Simulation summary

1. amorphous In-Ga-Zn oxide (In:Ga:Zn = 2:1:2), O atom (bonded to 1 In and 3 Zn; 1.67 Å from the defect) at interstitial H (charge +1; as a hydroxyl; nearest metals Zn at 2.5 Å, Zn at 2.5 Å, Zn at 2.5 Å, In at 2.6 Å and In at 2.7 Å): DFT-r2SCAN (remark: such values missed their lab check; a learned potential made the glass; the structure isn't a minimum in HSE06) C_Q (e²qQ/h) of ¹⁷O -2.17 MHz, asymmetry parameter of the nuclear quadrupole interaction 0.46
2. AlCpCl2 adsorbed on Al-terminated RuAl(100): rev-vdW-DF2 (remark: this method missed its lab check on binding energies) adsorption free energy in the harmonic approximation at 200 °C and 10 Pa -1.09 eV, adsorption free energy in the harmonic approximation at 300 °C and 10 Pa -0.81 eV, adsorption free energy in the harmonic approximation at 400 °C and 10 Pa -0.53 eV
3. cation-deficient wurtzite Al0.75Sc0.25N with 2.08% of cation sites vacant to compensate Si on 6.25% of cation sites, (0001) monodomain film, in-plane biaxial strain +1%, a single quasi-random Al32Sc12Si3N48 configuration: r²SCAN+rVV10 clamped-ion piezoelectric coefficient e33 -0.43 C/m2, internal-strain part of the piezoelectric stress constant e33 2.95 C/m2, C33 at fixed internal atomic coordinates 384 GPa
4. dissociative ionization of gaseous ScBr3 into ScBr2 + Br⁺ + 2 e⁻ by electron impact: ωB97M-V//ωB97X-D3(BJ) (remark: not checked against measurements; unsure, as CCSD(T) disagrees) thermodynamic threshold (T = 0 K) 15.95 eV
5. bare TiN(100), ordered monolayer of the amine C12H27N (R-NH2 → RNH2*, R = dodecyl), 3.2 molecules per nm², 2 per cell: rev-vdW-DF2 (remark: not checked against measurements) energy change per molecule on reaction of the gas with the uncoated surface (negative if energy is released) -1.82 eV, monolayer formation energy per unit area from the uncoated surface and the gas (negative if favourable) -5.8 eV/nm², substrate workfunction (WF) before SAM deposition 3.18 eV
6. hydroxylated (-111) surface of monoclinic HfO2 with 2.3 terminal and 2.3 bridging OH groups per nm², C atom (in C7H9Ru; bonded to 3 C and Ru) of the adsorbed product of the step O-H* + Ru(EtCp)(dmpd) → O-Ru(EtCp)* + Hdmpd (dmpd = 2,4-dimethylpentadienyl), adsorption density 0.76 nm⁻²: r²SCAN+rVV10 (remark: the product may have lower forms) minimum C–C bond length 1.43 angstrom, C-C bond length (max) 1.50 angstrom, C–Ru bond length 2.14 angstrom, perpendicular height above the outermost heavy atom of the adsorbate-free substrate 2.3 angstrom
7. [TiO(C2H4NO2)(OH)2(H2O)]- (solvent: water), distorted octahedral, singlet, ligand bound by 1 amine N and 1 carboxyl O; ligand, in any protonation state: glycinate: ωB97M-V/SMD//B3LYP-D4 with no outer waters Ti–O(carboxy) WBI 0.36, Ti–N(amino) WBI 0.30, Ti–O(oxo) WBI 1.81, Wiberg bond order of the Ti–hydroxide bond 0.73, WBI for the Ti–O_water bond 0.10
8. gas-phase ligand exchange between SiCl(CH3)3 and AlCl3 to form SiCl2(CH3)2 and Al(CH3)Cl2: PW6B95-D3(BJ)//ωB97X-D3(BJ) (remark: not checked against measurements) enthalpy change from reactants to products at 298 K 37.4 kJ/mol
9. a-SiO2 surface, OH coverage 4.1 nm⁻², etch step (*O)2SiF2 + HF(g) + H2O(g) → (*O)SiF3 + *OH + H2O(g) (HF breaking the Si-O back bond, with H2O as the proton's relay; once the site has reacted with 1 HF), initial bond lengths at one Si site: Si–F 1.57 and 1.58 Å, Si–O 1.59 and 1.61 Å, cell area 1.45 nm²: transition-state theory on ωB97M-V//r²SCAN+rVV10 with a CCSD(T) cluster correction (remark: r2SCAN+rVV10 missed its lab check on barriers; one patch of a glass that a learned potential made; one site of one small amorphous model; the products lie above the transition state; the surface is metastable, as it has a lower form) common logarithm of the elementary-step rate constant in s⁻¹ at 25 °C, referenced to the adsorbed state 0.0, common logarithm of the elementary-step rate constant in s⁻¹ at 250 °C, referenced to the adsorbed state 4.7, common logarithm of the elementary-step rate constant in s⁻¹ at 600 °C, referenced to the adsorbed state 7.1
10. a-InGaZnO (In:Ga:Zn = 3:1:2), Ga atom (bonded to 4 O; 3.05 Å from the defect) at interstitial H (charge -1; as H on metal; nearest metals Ga at 1.7 Å, In at 1.9 Å, Zn at 2.2 Å, Ga at 3.0 Å and In at 3.4 Å): DFT-r2SCAN (remark: such values missed their lab check; a learned potential made the glass; the structure isn't a minimum in HSE06; usually not the lowest form at this charge) ⁷¹Ga NMR quadrupolar coupling parameter C_Q 17.7 MHz, asymmetry parameter of the nuclear quadrupole interaction 0.73
11. 2-atom Cu cluster on Ge(100)-(2×1):H with one H on each dimer atom, without surface reaction: r²SCAN+rVV10 (remark: this method missed its lab check; rests on an intact structure that is metastable against reacting with the surface) energy of the heaped or upright form less the flat-lying form 0.64 eV
12. threefold-coordinated Si atom bonded to two N and one O, close to the Si2N2O/Si(001) interface, a-Si2N2O side of interface 2, d = 3.4 Å: TASK (remark: one site in one model; shallow levels aren't counted) charge state of lowest formation energy over the whole Si band gap 1 e
13. amorphous In-Ga-Zn oxide (In:Ga:Zn = 5:1:6), Zn atom (bonded to 4 O; 3.50 Å from the defect) at an O vacancy (charge 0; the missing O was bonded to 2 In and 2 Zn; nearest metals Zn at 2.1 Å, In at 2.3 Å, Zn at 2.3 Å, In at 2.5 Å and Zn at 2.9 Å): DFT-r2SCAN (remark: not checked against measurements; a learned potential made the glass; it may ionize in a larger cell; with the core hole its sign may differ) initial-state Zn 1s binding energy relative to the average for zinc in the defect-free film 0.19 eV, Zn 1s binding energy shift in the initial-state approximation, relative to the same atom without the defect 0.27 eV
14. nickel monosilicide (Pnma), palladium replacing silicon, chemical-potential range limited by precipitation of the pure elements or by vacancies forming spontaneously, without other compounds as competing phases: PBEsol on r²SCAN geometries (remark: not checked against measurements; may not be converged with the cell's size) solution energy of Pd under Ni-rich conditions, relative to bulk Pd 0.23 eV, solution energy of Pd under Si-rich conditions, relative to bulk Pd 1.41 eV
15. SiH2Cl2 adsorbed on a free monolayer of MoS2, with one top S in 16 missing, coverage 0.72 per nm², intact: r²SCAN+rVV10 total Bader charge summed over the adsorbate atoms, net of nuclear charge -0.01 e, vacuum level shift upon adsorption -0.17 eV
16. gaseous Rh(EtCp)(C2H4)2, name: (ethylcyclopentadienyl)bis(ethylene)rhodium: r²SCAN-D4//ωB97X-D3(BJ) (remark: not checked against measurements) vertical ionization potential 7.09 eV, adiabatic IP 6.67 eV
17. HZO (Pc), yttrium replacing zirconium, polar orthorhombic phase, Hf and Zr in alternate (001) planes, charge -1, atom: Y with 7 O at 2.15 to 2.35 Å, part of the defect: PBEsol ΔSCF on r²SCAN geometries (remark: such values missed their lab check, which had only other elements) Y 3d core-level binding energy shift relative to substitutional Y on the Hf site in charge state -1 0.02 eV
18. tetragonal (P4mm) PbTiO3(001) sandwiched between SrO-terminated SrRuO3(001) electrodes under short-circuit conditions, 17 cation planes thick, ending in TiO2, cubic perovskite SrRuO3 strained to fit the film, abrupt single-domain model, with Al in place of all the outermost cations at its top interface, polarized toward the top interface, at the interface that the polarization points toward: r²SCAN+rVV10 (remark: not checked against measurements) interfacial Al–O contact density (Al in the film, O in the electrode) 6.6 per nm², min. contact length (film Al to electrode O) 1.88 angstrom, interatomic distance averaged over Al(film)···O(electrode) contacts 1.88 angstrom, interfacial O–Sr contact density (O in the film, Sr in the electrode) 26.6 per nm², min. contact length (film O to electrode Sr) 2.69 angstrom, interatomic distance averaged over O(film)···Sr(electrode) contacts 2.69 angstrom
19. gas-phase dissociative ionization e⁻ + InCl2(Me-amd) → InCl2 + Me-amd⁺ (rearranged) + 2 e⁻, Me-amd: N,N'-dimethylacetamidinato: ωB97M-V//ωB97X-D3(BJ) (remark: not checked against measurements) thermodynamic threshold (T = 0 K) 11.71 eV
20. Si-N bond scission by aqueous HF in Si(NH2)2F-NHSiH3 (a model cluster for Si3N4), with 2 extra explicit water molecules and 1 M etchant, via an associative route: r²SCAN-D4/SMD//B3LYP-D4 (remark: this method missed its lab check; the change with temperature is unreliable; probably overstates the barrier, as another protonated group would leave first; ωB97M-V's Si-N barriers are far below those from measured etch rates) per-bond log10 TST rate (rate in s⁻¹) for 1 M etchant at T = 80 °C 5.6
21. atomic F adsorbed on bare Co(0001), coverage 1.19 per nm²: RPBE (remark: the same calculation in r2SCAN+rVV10 missed its lab check) adsorption energy (negative if bound) -3.93 eV, energy of adsorption from half an isolated F2 molecule -2.95 eV
22. reaction between adsorbed Rh(CH3CH(CH2)CH3)(CO)2 and adsorbed atomic hydrogen giving adsorbed Rh(CO)2 and CH3CH(CH3)CH3 on the (110) surface of RhAl terminated by aluminum and rhodium: r²SCAN+rVV10//rev-vdW-DF2 (remark: the same calculation in rev-vdW-DF2 missed its lab check) activation energy relative to the separately adsorbed reactants 0.70 eV
23. Co-terminated fluorite CoSi2(210) with a flat, clean surface, 1×1 lateral periodicity: LAK + Boltzmann transport (remark: the same calculation in r2SCAN missed its lab check on pure metals) surface diffuseness 1 − p (0 = fully specular) 0.708, surface-scattering contribution to the resistivity–thickness product per surface, thick-film limit, averaged over current directions 12.17 μΩ cm nm, Δρ·d per surface, thick-film limit, I ∥ [001] 12.03 μΩ cm nm, Δρ·d per surface, thick-film limit, I ∥ [1-20] 12.30 μΩ cm nm, complement of the specularity parameter, 1 - p, before structural relaxation (0 for specular scattering) 0.648, (ρ_film − ρ0)·t/2 for a thick film with two identical, totally diffuse surfaces 17.20 μΩ cm nm
24. free-standing (0001) film of 4 cation layers cut from hexagonal (P-3m1) La2O3, hkl for a 3.9 × 3.9 × 6.1 Å cell, 2×2 in-plane cell, +5 H2O per face per 53 Å²: LDA on r²SCAN+rVV10 geometries (remark: not checked against measurements; the film left that phase as it relaxed, and what it became depends on the search; the phase may yet survive in DFT; sensitive to the arrangement of H) magnitude of the vacuum-level step across the film 0.01 eV
25. shorted thin-film capacitor of wurtzite-structured Al0.67Sc0.33N(0001) with Co-terminated CoAl(001) as top and bottom electrodes, CoAl of CsCl structure type constrained to the film's in-plane cell, ordered alloy 8 cationic layers thick with minority cations along zigzag chains, one domain, sharp interfaces: RPBE on r²SCAN+rVV10 geometries (remark: the same calculation in r2SCAN+rVV10 missed its lab check; sensitive to spin; includes any change in the interface's bonding) electron barrier change ΔΦn upon polarization switching (away from the electrode minus toward it) 1.08 eV
26. a single Ti adatom on bare AlN(10-10): transition-state theory on PBEsol with r²SCAN+rVV10's prefactor (remark: the same calculation in r2SCAN+rVV10 missed its lab check on barriers; the adatom is metastable, as it's lower once it enters or rearranges the surface; assumes that the spin changes freely along the path) site-to-site jump frequency per path along the second-easiest direction at 25 °C 1.3e-35 s⁻¹, site-to-site jump frequency per path along the second-easiest direction at 100 °C 6.2e-26 s⁻¹, site-to-site jump frequency per path along the second-easiest direction at 250 °C 6.8e-15 s⁻¹, site-to-site jump frequency per path along the second-easiest direction at 400 °C 9.1e-09 s⁻¹
27. Zr substituting for Al at the Σ9 (221)[1-10] symmetric tilt grain boundary in CsCl-type NiAl, one Zr atom per 0.25 nm² of boundary, pulled along its normal at 0 K with the lateral lattice held, 56-site bicrystal 4.0 Å across at its narrowest with boundaries 14 Å apart, strain counted from the clean bicrystal's length, tension positive: DFT-r2SCAN (remark: a lower structure of the boundary may exist; not fully relaxed; a rearranged structure's, as it has already given way in part) normal stress σn (ε = 23.25%) 13.6 GPa, normal stress σn (ε = 24%) 13.9 GPa
28. SiCl4 adsorbed on Si-terminated C49-TiSi2(021) (axes a < c < b): detailed balance with unit sticking on optB88-vdW//rev-vdW-DF2 (remark: the same calculation in rev-vdW-DF2 missed its lab check on binding energies) log10(k_des/s⁻¹) at 200 °C 11.4, log10(k_des/s⁻¹) at 300 °C 12.1, log10(k_des/s⁻¹) at 400 °C 12.5
29. α-silicon nitride (P31c), interstitial palladium: DD-RSH-CAM (remark: a lower state may be missing; less sure for a partly filled d or f shell; this method missed its lab check) (+2/+1) level relative to the valence band maximum 0.77 eV, (+2/+1) level's depth below the conduction band minimum 6.48 eV, (+1/0) level relative to the valence band maximum 2.96 eV, (+1/0) level's depth below the conduction band minimum 4.30 eV, (0/−2) level relative to the valence band maximum 6.15 eV, (0/−2) level's depth below the conduction band minimum 1.10 eV
30. amorphous SiO2 with one OH group to six Si (modelled as Si36O75H6), one Xe atom: transition-state theory on rev-vdW-DF2 on r²SCAN+rVV10 geometries (remark: not checked against measurements; the glass is a bond-switching model; uncertain by an order of magnitude or more; a real film may be far more permeable) 5-cell median of log₁₀ permeability at 25 °C in the dilute limit, with permeability in mol·m/(m²·s·Pa) -45.5, 5-cell median of log₁₀ permeability at 200 °C in the dilute limit, with permeability in mol·m/(m²·s·Pa) -33.8, 5-cell median of log₁₀ permeability at 400 °C in the dilute limit, with permeability in mol·m/(m²·s·Pa) -27.9
31. organosilicate glass (SiCOH) with one methyl group to three Si (modelled as Si30C10O55H30), reaction Si-CH3 + H2O → Si-OH + CH4 of one molecule with one Si-CH3 bond, at one 1.83 Å bond picked as typical, with the attacked Si bonded to 3 O and 1 C, and the leaving C to 3 H and 1 Si at angles of 110°, 111° and 111° to the bond, at the transition state: r²SCAN+rVV10 (remark: the glass is a bond-switching model) Bader charge on the attacked Si atom 3.20 e, AIM charge on the departing carbon atom -0.66 e, Bader charge of the oxygen from the molecule -1.35 e, Bader charge on the transferred H atom 0.44 e
32. a Si dangling bond (backed by three O) near the interface of nitrided SiO2 on Si(001), 5.8 Å into the amorphous SiO2 from interface 1, total charge 0, reaction: Si• + H2 → Si-H + H: HISS (remark: one path at one site in one model; the same calculation in HSE06 missed its lab check) EIS − E(DB⁰) − E(H2, gas) 0.52 eV, energy of the transition state with respect to the neutral dangling bond plus free H2 0.94 eV, EFS − E(DB⁰) − E(H2, gas) 0.65 eV, reaction energy from isolated reactants to isolated products 0.33 eV